Calculated properties

When Ag on Hf's site in HfZrO4 [Pc] (polar orthorhombic phase, Hf and Zr in alternate (001) planes, charge +1, spin 1, about C1 symmetry, nucleus: O with 1 Ag at 2.06 Å, 1 Hf at 2.20 Å and 2 Zr at 2.20 to 2.34 Å, 2.52 Å from the atom with the most spin) is calculated with hybrid DFT (HSE06) (remark: a lower, rearranged state exists), the net p spin on the atom (in its PAW sphere) is 0.077 electrons.
We ran r2SCAN+rVV10 on rescaled rev-vdW-DF2 geometries on outward diffusion of N at the Cu(100) surface (the most weakly bound atom of an adsorbed layer of 5.1 N atoms/nm² (3 per cell), with the others left on the surface, from its most stable site up to 2.15 Å deep to that on the surface) (remark: not checked against measurements) and found that its overall barrier (without zero-point energy) is 0.51 eV.
When interstitial hydrogen near the HfO2/Si(001) heterointerface (0.5 Å into the Si from interface 2, the lower (001) face of Si against HfO2, bonded to 1 O at charge +1, bonded to 2 Hf at charge -1) is calculated with hybrid DFT (HSE06) (remark: one site in one model; its depth differs with its charge), the net spin moment (charge state +1) is 0.00 μB, the length of the H atom's shortest bond, to O (charge state +1) is 0.961 Å and the intrinsic atomic orbital (IAO) charge of the H atom (charge state +1) is 0.40 e.
When tantalum in an interstitial position (Ta_i) in GaN (gallium mononitride) (net spin 0 μB at charge +3 and 1 μB at charge +2) is calculated with DFT (r2SCAN) (remark: the same atoms are lower as another defect; such barriers missed their lab check, and real ones can be far lower), the classical capture barrier from the configuration-coordinate curves (hole capture at charge +2) is 0.87 eV.
When a fluorine–vacancy defect pair (FO–VMg) in MgO (magnesium monoxide) (charge +2, spin 3/2, about C2v symmetry, nucleus: Mg with 6 O at 2.00 to 2.25 Å, 2.25 Å from the atom with the most spin, mean of 2 alike) is calculated with PBEsol on HSE06 geometries (remark: HSE06, which gave the structure, may spread the hole too far; the isotropic part lacks core polarization), the isotropic ²⁵Mg hyperfine coupling a is 0.94 MHz and the axial ²⁵Mg hyperfine coupling b (A∥ = a + 2b) is -0.15 MHz.
We ran DFT (r2SCAN) on an N vacancy near the interface of pseudomorphic Al0.5Ga0.5N on GaN(0001) (0.9 Å into the GaN from interface 2, the N face, (000-1), of GaN against Al0.5Ga0.5N, at a site bonded to 1 Al + 3 Ga) (remark: one site in one model; shallow levels aren't counted) and found that its stable charge across the gap of GaN is 1 e.
We ran PBEsol on r2SCAN geometries on Ni migration by the vacancy mechanism in Os [P63/mmc] (on Os's site, paired with a vacancy of Os) (remark: the same calculation in r2SCAN missed its lab check on differences between solutes) and found that its activation energy of diffusion with equilibrium vacancies is 6.12 eV and its activation energy of diffusion at a fixed vacancy concentration is 2.64 eV.
We ran r2SCAN on HSE06 geometries on gold substituting for aluminum (AuAl) in alpha-aluminium oxide [R-3c] (charge +1, spin 1/2, about C1 symmetry, nucleus: O with 3 Al at 1.91 to 2.08 Å and 1 Au at 2.01 Å, 2.01 Å from the atom with the most spin) (remark: in a test radical the isotropic part was over 25% off the all-electron value) and found that its isotropic ¹⁷O hyperfine coupling a is -17.9 MHz and its axial ¹⁷O hyperfine coupling b (A∥ = a + 2b) is -6.53 MHz.
When a surface Si atom (bonded to F and 2 Si, and to O of the adsorbate; 1.4 Å below the adsorbate-free surface's top heavy atom) beside reacted CO2 (inserted into a surface Si-Si bond) on Si(100)-(2×1), with one F on each dimer atom (coverage 0.85 per nm²) is calculated with r2SCAN on r2SCAN+rVV10 geometries (remark: other products may be lower), the Bader charge of Si (ground state) is 1.64 e and the Bader charge of Si (with the core hole, counting its charge) is 0.90 e.
When the aqueous cleavage of the Ti-O bond of Ti(OH)3-OTi(OH)3 (a cluster model of TiO2) by HCl (3 further explicit waters, etchant at 1 mol/L, its parts already together, a path on which the metal first binds the new group) is calculated with r2SCAN-D4/SMD//B3LYP-D4 (remark: this method missed its lab check; the change with temperature is unreliable; the metal has fewer neighbors than in many solids, so may react far more easily than its film; the metal may hold too few waters; ωB97M-V's barriers on metals are below measured ones; forms with a further bridge, which can be much lower, were left out), the log10 of the Eyring rate per bond in s⁻¹ (80 °C, 1 mol/L of preassociated etchant) is 4.6.
When gaseous RuCl2 (name: ruthenium dichloride) is calculated with binary-encounter-Bethe (BEB) theory on G0W0 levels//ωB97X-D3(BJ) (remark: not checked against measurements), the peak total electron-impact ionization cross section is 12.4 Å² and the electron energy at the peak of the ionization cross section is 70 eV.
We ran RPBE//r2SCAN+rVV10 on the reaction Al-O-H* + Sn(NMe2)4 → Al-O-Sn(NMe2)3* + HNMe2 (next cycle's ligand exchange; following O-H* + AlMe3 → O-AlMe2* + CH4 and then O-AlMe2* + H2O → O-AlMe(OH)* + CH4 and then O-AlMe(OH)* + H2O → O-Al(OH)2* + CH4; the grafted Al is bonded to one O and one OH of the surface) on α-cristobalite SiO2(101) with a single-silanol density of 4.9 nm⁻² (1.63 nm² cell) (remark: not checked against measurements; the starting surface has a lower form) and found that its reaction energy (from the separated reactants to the separated products) is -0.45 eV, its reaction energy (from the separated reactants to the separated products, at the best site found) is -0.62 eV, its reaction energy (from the separated reactants to the adsorbed products, before desorption) is -0.22 eV and its desorption energy of the gaseous product is -0.23 eV.
We ran DFT (r2SCAN) on a Hf atom (bonded to 5 O at 2.08 to 2.17 Å and 1 W at 3.18 Å; 4.3 Å from the defect's centre; 3.0 Å into the monoclinic HfO2(010) from the electrode's outer plane) at C on O's site (1.4 Å outside the electrode's outer plane) in a stack of monoclinic HfO2(010) with tungsten(110) top and bottom electrodes (remark: one small model of the interface; atoms move off their sites) and found that its Bader charge of Hf (ground state) is 2.38 e and its gain of electrons on the atom with a core hole (in the bands within about 1 eV of the Fermi level) is 0.70.
When a tungsten–hydrogen defect pair (W_Hf–H_i) in monoclinic hafnium dioxide [P21/c] (net spin 2 μB at charge -1 and 1 μB at charge -2, in a metastable form at charge -2) is calculated with DFT (r2SCAN) (remark: one charge would lose its carrier to a band), the mass-weighted displacement ΔQ between the charge states (-1/-2) is 3.38 amu^½ Å and the largest displacement of an atom between the charge states (-1/-2) is 0.29 Å.
When a single Ge adatom on bare β-Mo2N(001) is calculated with transition-state theory on rev-vdW-DF2 (remark: the same calculation in r2SCAN+rVV10 missed its lab check on barriers), the rate per path of hopping in the easiest direction (25 °C) is 4.6e-09 s⁻¹, the rate per path of hopping in the easiest direction (100 °C) is 7.6e-05 s⁻¹, the rate per path of hopping in the easiest direction (250 °C) is 4.9 s⁻¹ and the rate per path of hopping in the easiest direction (400 °C) is 2300 s⁻¹.
We ran RPBE at r2SCAN's lattice on Si on Al's site next to Zr on Al's site in wurtzite AlN [P63mc] (charge +1, C1 symmetry, atom: the defect's Si, with 4 N as neighbours) and found that its single-atom (Einstein) wavenumber (stiffest axis, with all other atoms held) is 573 cm-1.
When the etch step (*Ge)GeF3 + H(g) → *Ge• + GeHF3(g) (H• breaking the last Ge-Ge back bond; once the site has reacted with 2 F2) on F-terminated Ge(110) with one F per top-layer Ge atom (1.36 nm² cell) is calculated with transition-state theory on RPBE//r2SCAN+rVV10 (remark: r2SCAN+rVV10 missed its lab check on barriers; a barrierless path may exist; semilocal DFT tends to lower or remove radicals' barriers), the log10 of the rate of crossing the barrier in s⁻¹ (from the gas at 1 Torr, per free site, 25 °C) is -4.4, the log10 of the rate of crossing the barrier in s⁻¹ (from the gas at 1 Torr, per free site, 250 °C) is -0.3 and the log10 of the rate of crossing the barrier in s⁻¹ (from the gas at 1 Torr, per free site, 600 °C) is 1.9.
When cleavage through a sheet of interstitial H in the (111) plane of Ir [Fm-3m] (15.63 H per nm² or 1 per primitive cell of the plane, neutral cell, cut between atomic planes 2.22 Å apart) is calculated with r2SCAN+rVV10 on r2SCAN geometries (remark: not checked against measurements), the change in the rigid work of separation per H atom (from the pure crystal's) is -1.33 eV, the peak traction (in rigid separation, estimated at r2SCAN's peak opening) is 20.9 GPa and the relative change in the peak traction (from the pure crystal's, estimated at r2SCAN's peak opening) is -54.0 %.
We ran HSE06 on r2SCAN geometries on an O atom (neighbours Ga at 1.81 Å (which has 4 O), Ga at 1.83 Å (5 O), Zn at 2.12 Å (5 O); 2.91 Å from the defect) at an O vacancy holding one H (charge +1; as H on metal; the missing O was bonded to 3 Ga; nearest metals Ga at 1.7 Å, Ga at 2.7 Å, Ga at 2.8 Å, Ga at 3.1 Å and Ga at 3.4 Å) in gallium zinc oxide (amorphous, 5 Ga per 1 Zn) (remark: such values missed their lab check; a learned potential made the glass) and found that its quadrupole coupling C_Q of ¹⁷O is -5.29 MHz and its field-gradient asymmetry η is 0.81.
We ran rev-vdW-DF2 on the ZrSi2(021) slab with one Sc atom substituted at the Zr site 4.6 Å below its Si-terminated surface (axes c < a < b) (remark: this method missed its lab check on pure metals) and found that its substitution energy (Sc taken from solid Sc, Zr returned to solid Zr) is 0.34 eV.
When a Ga atom (bonded to 4 O at 1.82 to 1.87 Å) (the higher in coupling of 2 such) in amorphous-phase Ga2O3 (defect-free, quenched sample 5) is calculated with HSE06 on r2SCAN geometries (remark: such values missed their lab check; a learned potential made the glass), the quadrupole coupling C_Q of ⁷¹Ga is 26.5 MHz.
When the reaction Zr-O + NH3 → Zr-NH2 + H-O of one molecule with one Zr-O bond in amorphous Zr2Al2O7 (at one 2.17 Å bond picked as typical, with the attacked Zr bonded to 8 O, and the leaving O to 1 Al and 2 Zr at angles of 97° and 112° to the bond) is calculated with r2SCAN+rVV10 (remark: a learned potential made the glass; other bonds change too; the attacked bond doesn't fully break), the zero-point correction to the transition-state energy (relative to the free gas and the empty glass) is 0.08 eV and the zero-point correction to the reaction energy (from the free gas and the empty glass) is 0.18 eV.
We ran DFT (LDA) on a bilayer of GaSe-type Ga2SSe (Se-Ga-Ga-S from the bottom) on ZrS2 in AbC CaaC stacking (sites lettered from the bottom, anions in capitals, strained to a common lattice) (remark: not checked against measurements) and found that its energy relative to AbC AbbA stacking is 67.74 meV per unit cell, its interlayer spacing between the facing atomic planes is 3.521 Å and its electrostatic potential step (vacuum above minus below) is 25.7 mV.
When an individual copper atom adsorbed on Al(111) with 1/4 ML of copper embedded in the first atomic layer is calculated with r2SCAN+rVV10 (remark: not checked against measurements; the adatom is partly embedded, or the surface buckles under it; the added element's arrangement is assumed), the hopping diffusion barrier in the easiest direction is 0.831 eV and the barrier for exchange with a surface atom is 0.326 eV.
When the ligand transfer F* + TiCl4 → Cl* + TiFCl3, which hands Cl to a top Hf atom (originally bonded to 6 F) on amorphous form of HfF4 (1.39 nm² cell) is calculated with transition-state theory on HSE06-D3(BJ)//r2SCAN+rVV10 (remark: r2SCAN+rVV10 missed its lab check on barriers; a higher saddle may lie on the way; a lower path may exist; one site of one small amorphous model; the products lie above the transition state), the log10 of the rate constant of crossing the barrier in s⁻¹ (from the adsorbed state, 150 °C) is 10.9, the log10 of the rate constant of crossing the barrier in s⁻¹ (from the adsorbed state, 250 °C) is 11.2 and the log10 of the rate constant of crossing the barrier in s⁻¹ (from the adsorbed state, 350 °C) is 11.3.
We ran hybrid DFT (HSE06) on a sulfur–hydrogen defect pair (S_C–H_i) in C (carbon) [Fd-3m] (charge 0, spin 1/2, about Cs symmetry, nucleus: S with 1 H at 1.28 Å and 4 C at 1.71 to 1.78 Å, part of the defect and with the most spin) and found that its quadrupole coupling eQVzz/h of ³³S is -9.44 MHz, its field-gradient asymmetry η is 0.71, its net spin on the atom (in its Voronoi cell) is 0.316 electrons, its net s spin on the atom (in its PAW sphere) is 0.020 electrons, its net p spin on the atom (in its PAW sphere) is 0.130 electrons and its net d spin on the atom (in its PAW sphere) is 0.109 electrons.
When beryllium substituting for indium (BeIn) in ZnInGaO4 (IGZO) [R3m] (ordered model, charge -1, Be relaxed off the site) is calculated with r2SCAN + T-matrix (remark: not checked against measurements; the defect's scattering is probably a little low; a charged defect's resonance can depend on the cell's size; the real, disordered material conducts heat much less well), the lowest resonant phonon-scattering frequency (sharp or broad, from the scattering phase shifts) is 4.1 THz.
We ran r2SCAN + Landauer transport on Ti substituting for Ni at the Σ3 (111)[1-10] symmetric tilt grain boundary in CsCl-type NiAl (1.76 solute atoms per nm²) (remark: this method missed its lab check on pure metals' clean boundaries; may not be converged) and found that its specific resistance added to the clean boundary's is 0.564 fΩ m², its specific resistance is 1.26 fΩ m², its mean electron reflection probability is 57.7 % and its Landauer conductance per area is 0.4567 ×10¹⁵ S/m².
When the aqueous cleavage of the Si-O bond of Si(OSiH3)2(CH3)-OSiH3 (a cluster model of a low-k organosilicate) by water (helped by acetic acid) (3 further explicit waters, etchant at 1 mol/L, associative path) is calculated with ωB97M-V/SMD//B3LYP-D4 (remark: this method missed its lab check; in ωB97M-V/SMD it lies below a neighboring minimum, so is no barrier from that side), the Gibbs energy of the first transition state relative to the separated reactants (Si-O forms, 25 °C) is 72.8 kJ/mol.
We ran RPBE//rev-vdW-DF2 on the reaction Ni(cyclo[C(CHCH3)CHCHCHCH])* → Ni* + cyclo[C(CHCH3)CHCHCHCH]* on Ni/Si-terminated NiSi(010) (axes b < a < c) (remark: a bond is so stretched that an adsorbate may be little more than its pieces; the barrier may be far too high, as the path may not begin at the reactant's lowest pose; the path may not begin at the reactant's pose) and found that its activation barrier from the adsorbed reactant is 0.84 eV.
We ran LAK on r2SCAN geometries on β-Ga2O3 (C2/m) with I on 5.56% of the O sites (3.2×10²¹ cm⁻³) (periodic array of neutral dopants, site beside 3 Ga (1 of them tetrahedral), at the undoped r2SCAN lattice, no spin-orbit coupling) (remark: the same calculation in HSE06 missed its lab check) and found that its optical effective mass along a (undoped host with as many electrons in rigid bands) is 0.614 m_e, its optical effective mass along b (undoped host with as many electrons in rigid bands) is 0.578 m_e and its optical effective mass normal to a and b (undoped host with as many electrons in rigid bands) is 0.570 m_e.
We ran r2SCAN+rVV10//rev-vdW-DF2 on SiH3SiH2SiH2* on Si-terminated Mo3Si(110) precovered by CO* at 3.0 nm⁻² (1.35 nm² cell) (remark: the same calculation in rev-vdW-DF2 missed its lab check on clean surfaces) and found that its formation energy (against SiH4(g) and H2(g)) is -2.00 eV.